Calculated properties

1. BaPdO₃ (P6₃mc, no. 186): DFT-r2SCAN volume per atom 15.1 A^3/atom
2. GeSSe (Pmn2₁, no. 31): rev-vdW-DF2 volume per atom 21.6 A^3/atom